With PBEsol, we obtain for Br substituting for Te in Cs2TeI4 [I4/mmm] (1 in 4) (remark: doubtful) a substitution energy of 1.0 eV.